First-principles data

LaPbRu in P4/nmm, #129 / PBEsol / density of states within about 0.2 eV of the Fermi energy 1.023 states/eV per atom / GH 21.72 GPa / Young's modulus (Voigt–Reuss–Hill average) 58.95 GPa / elastic stiffness constant C11 126.2 GPa / elastic stiffness constant C12 68.32 GPa / elastic stiffness constant C13 32.83 GPa
Au₆Fe₂Li in C2/m, #12, with the lattice vectors of Fe₂Au₆Cu / WC / density of states within about 0.2 eV of the Fermi energy 0.796 states/eV per atom / spin polarization near the Fermi level -66.15 % / largest local magnetic moment (spin contribution) 3.081 μ_B
BeHg₂Te₃ in P3̄m1, #164 / PBEsol / density of states within about 0.2 eV of the Fermi energy 0.489 states/eV per atom
CrCs₂Cu₂Te₄ in C2/m, #12 / r2SCAN+rVV10 / density of states within about 0.2 eV of the Fermi energy 0.339 states/eV per atom / spin polarization near the Fermi level 10.06 % / largest local magnetic moment (spin contribution) 3.349 μ_B
Cr₂HgN in Pmmn, #59 / optB86b-vdW / density of states within about 0.2 eV of the Fermi energy 0.748 states/eV per atom / spin polarization near the Fermi level -13.96 % / largest local magnetic moment (spin contribution) 2.451 μ_B
Y4Ag2ZnGa in R-3m / r2SCAN / density of states within about 0.2 eV of the Fermi energy 0.643 states/eV per atom / GH 32.25 GPa / Young's modulus (Voigt–Reuss–Hill average) 83.94 GPa / elastic stiffness constant C11 118.9 GPa / elastic stiffness constant C12 49.61 GPa / elastic stiffness constant C13 43.83 GPa
BiCrPt₆ in P4/mmm, #123 / rSCAN / density of states within about 0.2 eV of the Fermi energy 0.994 states/eV per atom / spin polarization near the Fermi level 49.76 % / largest local magnetic moment (spin contribution) 3.078 μ_B
Mn₂NiPd₃ in C2/m, #12, uniaxial strain ε = -2.4% along [010] / optPBE-vdW / density of states within about 0.2 eV of the Fermi energy 0.668 states/eV per atom / spin polarization near the Fermi level -31.91 % / largest local magnetic moment (spin contribution) 3.808 μ_B
β-diniobium carbide / MS2 / density of states within about 0.2 eV of the Fermi energy 0.412 states/eV per atom
As₃Nb₂Ta in Immm, #71, at p = 3 GPa / SCAN / density of states within about 0.2 eV of the Fermi energy 0.730 states/eV per atom
LaMgPd₂ in R3̄m, #166 / HSE06 / density of states within about 0.2 eV of the Fermi energy 0.351 states/eV per atom / ⟨vF⟩ 6.477 10⁵ m/s
ScTaPt4Ga2 in P-6m2 / PBEsol / density of states within about 0.2 eV of the Fermi energy 0.443 states/eV per atom
CoGa₅La in P4/mmm, #123 / LDA / density of states within about 0.2 eV of the Fermi energy 0.361 states/eV per atom
GaPtTi₄ in I422, #97 / PBEsol / density of states within about 0.2 eV of the Fermi energy 1.282 states/eV per atom
CrPt₇ in I4/mmm, #139, uniaxial strain ε = -3% along [001] / PBEsol / density of states within about 0.2 eV of the Fermi energy 1.302 states/eV per atom / spin polarization near the Fermi level 37.27 % / largest local magnetic moment (spin contribution) 2.380 μ_B / stress along the uniaxial loading direction (positive for tension) -6.250 GPa
CoIn₆ in P4/mmm, #123, uniaxial strain ε = +1% along [100] / HISS / density of states within about 0.2 eV of the Fermi energy 0.447 states/eV per atom / strain energy Es 0.454 meV/atom / stress along the uniaxial loading direction (positive for tension) 0.667 GPa
Cr₅Ta₃ in P4/mmm, #123 / LDA / density of states within about 0.2 eV of the Fermi energy 0.613 states/eV per atom
Cd₃GeO in Pm3̄m, #221 / r2SCAN / density of states within about 0.2 eV of the Fermi energy 0.310 states/eV per atom
Cu₆GeSc₂ in C2/m, #12, uniaxial strain ε = +3% along [100] / r2SCAN / density of states within about 0.2 eV of the Fermi energy 0.411 states/eV per atom / stress along the uniaxial loading direction (positive for tension) 0.684 GPa
Hf₄MgN₅ in Immm, #71 / rev-vdW-DF2 / density of states within about 0.2 eV of the Fermi energy 0.213 states/eV per atom
Nb₂Pd₃RuSi₄ in P4̄m2, #115, at p = 15 GPa / MS-PBEl / density of states within about 0.2 eV of the Fermi energy 0.467 states/eV per atom
gadolinium trihydride in P6₃/mmc, #194, +2% (0001) biaxial strain / PBEsol / density of states within about 0.2 eV of the Fermi energy 0.039 states/eV per atom / spin polarization near the Fermi level 34.71 % / largest local magnetic moment (spin contribution) 6.801 μ_B / strain energy Es 5.517 meV/atom / average in-plane stress (tensile positive) 4.731 GPa
Co₂NiPtTi₂W₂ in Cmmm, #65, -0.5% (001) biaxial strain / vdW-DF-cx / density of states within about 0.2 eV of the Fermi energy 0.959 states/eV per atom
AlCu in P6̄m2, #187 / LDA / density of states within about 0.2 eV of the Fermi energy 0.275 states/eV per atom / ⟨vF⟩ 11.48 10⁵ m/s